Simulation summary

We ran r2SCAN+rVV10 shifted to the HSE06 gap on rhombohedral Cs₂K₂CdSb₂ in R3̄m and found that its theoretical onset energy in excess of the band gap E_g is 0.69 eV, its lowest photon energy with direct absorption coefficient α_dir ≥ 10 μm⁻¹ is 2.26 eV, its α_direct at λ = 589 nm is 3.0 per μm and its ideal solar cell efficiency η (thickness L = 0.5 μm, direct absorption) is 15.3 %.

We ran r2SCAN+rVV10 shifted to the HSE06 gap on orthorhombic K₂Pd₃Se₄ in Fddd and found that its theoretical onset energy in excess of the band gap E_g is 0.22 eV, its lowest photon energy with direct absorption coefficient α_dir ≥ 10 μm⁻¹ is 1.96 eV, its α_direct at λ = 589 nm is 13 per μm and its ideal solar cell efficiency η (thickness L = 0.5 μm, direct absorption) is 25.0 %.

We ran r2SCAN+rVV10 shifted to the HSE06 gap on PtS2 in R-3m and found that its theoretical onset energy in excess of the band gap E_g is 0.24 eV, its lowest photon energy with direct absorption coefficient α_dir ≥ 10 μm⁻¹ is 2.57 eV, its α_direct at λ = 589 nm is 0.00 per μm and its ideal solar cell efficiency η (thickness L = 0.5 μm, direct absorption) is 14.2 %.

We ran r2SCAN shifted to the HSE06 gap on orthorhombic SrZnP₁₄ in Pnma and found that its theoretical onset energy in excess of the band gap E_g is 0.19 eV, its lowest photon energy with direct absorption coefficient α_dir ≥ 10 μm⁻¹ is 2.54 eV, its α_direct at λ = 589 nm is 1.3 per μm and its ideal solar cell efficiency η (thickness L = 0.5 μm, direct absorption) is 19.3 %.

We ran r2SCAN+U+rVV10 shifted to the HSE06 gap on monoclinic RbWOBr₄ in C2/m and found that its theoretical onset energy in excess of the band gap E_g is 0.38 eV, its lowest photon energy with direct absorption coefficient α_dir ≥ 10 μm⁻¹ is 2.25 eV, its α_direct at λ = 589 nm is 6.6 per μm and its ideal solar cell efficiency η (thickness L = 0.5 μm, direct absorption) is 24.2 %.

We ran r2SCAN+U+rVV10 shifted to the HSE06 gap on RbMnRuCl6 in P312 and found that its theoretical onset energy in excess of the band gap E_g is 0.08 eV, its lowest photon energy with direct absorption coefficient α_dir ≥ 10 μm⁻¹ is 4.12 eV, its α_direct at λ = 589 nm is 3.3 per μm and its ideal solar cell efficiency η (thickness L = 0.5 μm, direct absorption) is 12.8 %.

We ran r2SCAN+rVV10 shifted to the HSE06 gap on orthorhombic K₂AuSb in Cmcm and found that its theoretical onset energy in excess of the band gap E_g is 0.39 eV, its lowest photon energy with direct absorption coefficient α_dir ≥ 10 μm⁻¹ is 2.37 eV, its α_direct at λ = 589 nm is 3.4 per μm and its ideal solar cell efficiency η (thickness L = 0.5 μm, direct absorption) is 20.6 %.

When triclinic K₁₁Cd₂Sb₅ in P1̄ is calculated with r2SCAN+rVV10 shifted to the HSE06 gap, the theoretical onset energy in excess of the band gap E_g is 0.12 eV, the lowest photon energy with direct absorption coefficient α_dir ≥ 10 μm⁻¹ is 1.84 eV, the α_direct at λ = 589 nm is 15 per μm and the ideal solar cell efficiency η (thickness L = 0.5 μm, direct absorption) is 29.3 %.

We ran r2SCAN shifted to the HSE06 gap on monoclinic InGa₂CrSe₆ in C2/c and found that its theoretical onset energy in excess of the band gap E_g is 0.28 eV, its lowest photon energy with direct absorption coefficient α_dir ≥ 10 μm⁻¹ is 2.03 eV, its α_direct at λ = 589 nm is 12 per μm and its ideal solar cell efficiency η (thickness L = 0.5 μm, direct absorption) is 26.3 %.

When rhombohedral Sr₂InUS₆ in R3 is calculated with r2SCAN+rVV10 shifted to the HSE06 gap, the theoretical onset energy in excess of the band gap E_g is 0.55 eV, the lowest photon energy with direct absorption coefficient α_dir ≥ 10 μm⁻¹ is 3.45 eV, the α_direct at λ = 589 nm is 0.00 per μm and the ideal solar cell efficiency η (thickness L = 0.5 μm, direct absorption) is 4.3 %.

When C10H7NO2 in P-1 is calculated with r2SCAN+rVV10 shifted to the HSE06 gap, the theoretical onset energy in excess of the band gap E_g is 0.20 eV, the lowest photon energy with direct absorption coefficient α_dir ≥ 10 μm⁻¹ is 2.61 eV, the α_direct at λ = 589 nm is 0.00 per μm and the ideal solar cell efficiency η (thickness L = 0.5 μm, direct absorption) is 9.7 %.

We ran r2SCAN+U shifted to the HSE06 gap on monoclinic Ti₇Cl₁₆ in P2₁/c and found that its theoretical onset energy in excess of the band gap E_g is 0.20 eV, its lowest photon energy with direct absorption coefficient α_dir ≥ 10 μm⁻¹ is 1.28 eV, its α_direct at λ = 589 nm is 0.94 per μm and its ideal solar cell efficiency η (thickness L = 0.5 μm, direct absorption) is 21.8 %.

We ran r2SCAN shifted to the HSE06 gap on monoclinic TlPu(AsO₄)₂ in C2/m and found that its theoretical onset energy in excess of the band gap E_g is 0.12 eV, its lowest photon energy with direct absorption coefficient α_dir ≥ 10 μm⁻¹ is 2.98 eV, its α_direct at λ = 589 nm is 1.2 per μm and its ideal solar cell efficiency η (thickness L = 0.5 μm, direct absorption) is 19.6 %.

We ran r2SCAN shifted to the HSE06 gap on RaBe2As2 in I4/mmm and found that its theoretical onset energy in excess of the band gap E_g is 0.18 eV, its lowest photon energy with direct absorption coefficient α_dir ≥ 10 μm⁻¹ is 2.67 eV, its α_direct at λ = 589 nm is 3.1 per μm and its ideal solar cell efficiency η (thickness L = 0.5 μm, direct absorption) is 23.5 %.

When Li2US4 in Imma is calculated with r2SCAN shifted to the HSE06 gap, the theoretical onset energy in excess of the band gap E_g is 0.16 eV, the lowest photon energy with direct absorption coefficient α_dir ≥ 10 μm⁻¹ is 1.83 eV and the ideal solar cell efficiency η (thickness L = 0.5 μm, direct absorption) is 25.1 %.

When monoclinic Na₂Fe₂Cl₇ in P2₁ is calculated with r2SCAN+U+rVV10 shifted to the HSE06 gap, the theoretical onset energy in excess of the band gap E_g is 1.17 eV, the lowest photon energy with direct absorption coefficient α_dir ≥ 10 μm⁻¹ is 3.49 eV, the α_direct at λ = 589 nm is 0.00 per μm and the ideal solar cell efficiency η (thickness L = 0.5 μm, direct absorption) is 2.6 %.

When triclinic Mn₂CrO₄ in P1̄ is calculated with r2SCAN+U shifted to the HSE06 gap, the theoretical onset energy in excess of the band gap E_g is 0.20 eV, the lowest photon energy with direct absorption coefficient α_dir ≥ 10 μm⁻¹ is 3.26 eV, the α_direct at λ = 589 nm is 0.00 per μm and the ideal solar cell efficiency η (thickness L = 0.5 μm, direct absorption) is 11.9 %.

When rhombohedral KCu(CO₃)₂ in R3̄ is calculated with r2SCAN shifted to the HSE06 gap, the theoretical onset energy in excess of the band gap E_g is 0.05 eV, the lowest photon energy with direct absorption coefficient α_dir ≥ 10 μm⁻¹ is 2.11 eV and the ideal solar cell efficiency η (thickness L = 0.5 μm, direct absorption) is 20.1 %.

When orthorhombic Sc₂CrSbO₈ in Cmmm is calculated with r2SCAN+U shifted to the HSE06 gap, the theoretical onset energy in excess of the band gap E_g is 0.30 eV, the lowest photon energy with direct absorption coefficient α_dir ≥ 10 μm⁻¹ is 2.33 eV, the α_direct at λ = 589 nm is 3.0 per μm and the ideal solar cell efficiency η (thickness L = 0.5 μm, direct absorption) is 21.1 %.

We ran r2SCAN shifted to the HSE06 gap on tetragonal Ti₂Ni₂InSb in I4̄2d and found that its theoretical onset energy in excess of the band gap E_g is 0.24 eV, its lowest photon energy with direct absorption coefficient α_dir ≥ 10 μm⁻¹ is 1.30 eV, its α_direct at λ = 589 nm is 69 per μm and its ideal solar cell efficiency η (thickness L = 0.5 μm, direct absorption) is 15.6 %.

We ran r2SCAN+U shifted to the HSE06 gap on rhombohedral Ag₂MnTeO₆ in R3 and found that its theoretical onset energy in excess of the band gap E_g is 0.22 eV, its lowest photon energy with direct absorption coefficient α_dir ≥ 10 μm⁻¹ is 2.76 eV, its α_direct at λ = 589 nm is 0.00 per μm and its ideal solar cell efficiency η (thickness L = 0.5 μm, direct absorption) is 8.1 %.

We ran r2SCAN+rVV10 shifted to the HSE06 gap on orthorhombic Sn₂Se₃S in Pmn2₁ and found that its theoretical onset energy in excess of the band gap E_g is 0.60 eV, its lowest photon energy with direct absorption coefficient α_dir ≥ 10 μm⁻¹ is 2.36 eV, its α_direct at λ = 589 nm is 3.5 per μm and its ideal solar cell efficiency η (thickness L = 0.5 μm, direct absorption) is 17.5 %.

When tetragonal Ag₂InGaSe₄ in I4̄ is calculated with r2SCAN+rVV10 shifted to the HSE06 gap, the theoretical onset energy in excess of the band gap E_g is 0.13 eV, the lowest photon energy with direct absorption coefficient α_dir ≥ 10 μm⁻¹ is 2.53 eV, the α_direct at λ = 589 nm is 6.6 per μm and the ideal solar cell efficiency η (thickness L = 0.5 μm, direct absorption) is 30.0 %.

When rhombohedral K₃Sc₃ZrSe₈ in R3̄m is calculated with r2SCAN+rVV10 shifted to the HSE06 gap, the theoretical onset energy in excess of the band gap E_g is 0.19 eV, the lowest photon energy with direct absorption coefficient α_dir ≥ 10 μm⁻¹ is 2.74 eV, the α_direct at λ = 589 nm is 1.4 per μm and the ideal solar cell efficiency η (thickness L = 0.5 μm, direct absorption) is 19.4 %.